{"compound": "amorphous SiO2 surface with an OH density of 4.1 nm⁻²", "system": "reaction BuNH2 → C4H10N* + H* (by N-H scission, opening one of the surface's Si-O bonds; BuNH2 = butylamine), slab cell with a surface area of 1.45 nm²", "method": "optB88-vdW//r2SCAN+rVV10", "remark": "not checked against measurements; one patch of a glass that a learned potential made; the slab has a lower form", "reaction energy from the separated reactants to the adsorbed products [eV]": -0.65}
{"compound": "pristine rhodium (111) substrate", "system": "C atom (in C2H5Ga; bonded to 3 H and C) of reacted GaEt3 (split into C2H5Ga (on Rh) and 2 × C2H5 (on Rh)), coverage = 1.01/nm2", "method": "RPBE ΔSCF on r2SCAN+rVV10 geometries", "remark": "not checked against measurements; other products may be lower; the hole is probably overscreened in this small cell; a charge-transfer final state, so the main line may lie higher", "C 1s core-electron binding energy shift (ΔCEBE) from C bonded to 3 H and C in an isolated GaEt3 molecule, with the adsorbate-free slab's work function added [eV]": -0.41}
{"compound": "reaction Cu(CF3C(O)CC(CF3)O)(hfac)* → Cu(hfac)* + CF3C(O)CC(CF3)O* on Cu(111)", "system": "hfac: hexafluoroacetylacetonate", "method": "rev-vdW-DF2", "remark": "this method puts whole depositions too far uphill", "surface reaction energy ΔE, each adsorbate in its own cell [eV]": 0.06}
{"compound": "hydroxylated α-Al2O3(0001) with a bridging OH density of 15.3 nm⁻²", "system": "band of the O-H stretch of weakly hydrogen-bonded OH bonded to two Al (3 modes per cell) at the reacting site after the step O-H* + MoCl5 → O-MoCl4* + HCl, A_cell = 1.4 nm²", "method": "r2SCAN+rVV10", "remark": "such values missed their lab check in r2SCAN+rVV10; the product may have lower forms; rough for a hydrogen-bonded group", "ν_anh (Morse estimate) [1/cm]": 3522}
{"compound": "HfZrO4", "space_group": "Pc", "system": "F on O's site next to a vacancy of O, polar orthorhombic phase, Hf and Zr in alternate (001) planes, charge 0, spin 1/2, on the O site with 2 Hf and 1 Zr at a mean 2.11 Å and the O site with 2 Hf and 2 Zr at a mean 2.19 Å, about C1 symmetry, nucleus: Zr with 6 O at 2.05 to 2.27 Å, 3.53 Å from the atom with the most spin", "method": "HSE06", "remark": "hardly checked against measurements for such a metal; the orbital term is left out, and may be large; the isotropic part lacks core polarization", "axial hyperfine parameter b of ⁹¹Zr (defined by A∥ = a + 2b) [MHz]": -5.80}
{"compound": "amorphous In3GaZn2O8 capped with amorphous HfO2", "system": "Hf atom (bonded to 5 O at 1.92 to 2.14 Å; 4.0 Å into the amorphous HfO2 from the interface) in a stack", "method": "HSE06 ΔSCF", "remark": "atoms' shifts narrowly missed their lab check; one small model of the interface; the frozen core made Hf's shifts 21% too large in test molecules", "Hf 4f BE shift (reference: mean peak position inside the amorphous HfO2 film) [eV]": -0.22}
{"compound": "gaseous SnCl2(OH2)⁺", "system": "doublet, cation of: aquadichlorotin", "method": "ωB97X-D3(BJ)", "Hirshfeld charge on Sn [e]": 0.75, "charge on each chlorine atom by Hirshfeld partitioning [e]": -0.04, "Hirshfeld charge on the aqua ligand [e]": 0.34, "Sn Hirshfeld spin population": 0.57, "Hirshfeld spin population on each Cl atom": 0.20, "Hirshfeld spin population on the aqua ligand": 0.03}
{"compound": "an isolated pair of neutral B and Sc atoms", "system": "lowest electronic state found, relative to the separate atoms", "method": "scalar-relativistic r2SCAN", "remark": "not checked against measurements", "E_int at R = 0.35 Å [eV]": 714.1, "E_int at R = 0.4 Å [eV]": 512.4, "E_int at R = 0.45 Å [eV]": 380.6, "E_int at R = 0.5 Å [eV]": 290.4, "E_int at R = 0.6 Å [eV]": 174.8, "E_int at R = 0.7 Å [eV]": 103.5}
{"compound": "gaseous CHF2CF2OCH2", "method": "ωB97M-V//ωB97X-D3(BJ)", "remark": "not checked against measurements", "adiabatic electron affinity Eea [eV]": 1.12}
{"compound": "amorphous indium gallium zinc oxide with an atomic ratio of In:Ga:Zn = 5:1:6", "system": "In atom (bonded to 6 O; to 7 O without the defect; 2.90 Å from the defect) at interstitial H (charge +1; as a hydroxyl; nearest metals Zn at 2.2 Å, Zn at 2.3 Å, Zn at 2.4 Å, In at 2.8 Å and In at 2.9 Å)", "method": "r²SCAN", "remark": "such values missed their lab check, which had only other elements; a learned potential made the glass", "¹¹⁵In quadrupolar coupling constant C_Q [MHz]": -286, "asymmetry parameter η of the electric field gradient tensor": 0.70}
{"compound": "gaseous Ru(PhEt)(cod)⁺", "system": "doublet, cation of: (1,5-cyclooctadiene)(ethylbenzene)ruthenium", "method": "ωB97X-D3(BJ)", "Hirshfeld charge on Ru [e]": 0.40, "Hirshfeld charge on the ethylbenzene ligand [e]": 0.40, "Hirshfeld charge on the 1,5-cyclooctadiene ligand [e]": 0.19, "Ru Hirshfeld spin population": 0.71, "Hirshfeld spin population on the ethylbenzene ligand": 0.10, "Hirshfeld spin population on the 1,5-cyclooctadiene ligand": 0.19}
{"compound": "pristine RuAl(110)", "system": "Cl atom (bonded to Al and 2 Ru of the surface; one of 2 alike) of reacted SnCl4 (split into Cl2Sn (on Ru) and 2 × Cl (on Al and Ru)), coverage = 1.00/nm2", "method": "RPBE ΔSCF on r2SCAN+rVV10 geometries", "remark": "not checked against measurements; other products may be lower", "ΔEB(Cl 2p3/2) relative to Sn-bonded Cl in SnCl4 gas with the surface's pre-adsorption work function added [eV]": -2.68}
{"compound": "an O vacancy near the interface of amorphous SiO2 on amorphous InGaZnO4", "system": "5.9 Å into the amorphous SiO2 from interface 2, total charge 0, reaction: Si-Si + a free H atom → Si• + H-Si, or a bridge of H", "method": "HISS", "remark": "one path at one site in one model; not checked against measurements", "energy of the initial state relative to the neutral site alone and a free H atom [eV]": 0.03, "energy of the transition state relative to the neutral site alone and a free H atom [eV]": 0.10}
{"compound": "Ti adatom on a free-standing 1T-PtSe2 monolayer with a nearest-neighbour Se divacancy across the layer, one vacancy in the top and one in the bottom face", "method": "rev-vdW-DF2 on r2SCAN+rVV10 geometries", "remark": "the same calculation in r2SCAN+rVV10 missed its lab check; a lower state that displaces an atom of the sheet isn't counted", "maximum binding energy over all sites, relative to the free atom (positive = bound) [eV]": 6.57}
{"compound": "O-terminated TiN(111) (1 ML of O on the sites of the next N layer, with H on one third of the O atoms)", "system": "N atom (bonded to 2 H, and to Ti of the surface) of intact adsorbed NH2, coverage = 1.08/nm2", "method": "PBEsol ΔSCF on r2SCAN+rVV10 geometries", "remark": "not checked against measurements; an idealized termination; at best metastable, as a reacted form is lower; a bond of the surface opens; the hole is probably overscreened in this small cell", "N 1s binding energy shift relative to N bonded to 3 H in gas-phase NH3, with the work function of the adsorbate-free surface added [eV]": -3.15}
{"compound": "gas-phase reaction Rh(Me-amd)(CO)2 → Rh(CO)2 + Me-amd", "system": "Me-amd: N,N'-dimethylacetamidinato", "method": "a collision-limit estimate on CCSD(T)//PBE0-D3(BJ)", "remark": "not checked against measurements; the program warned about an electronic state", "upper bound on log10(k∞/s⁻¹) at 200 °C": -25.5, "upper bound on log10(k∞/s⁻¹) at 300 °C": -17.5, "upper bound on log10(k∞/s⁻¹) at 400 °C": -11.8}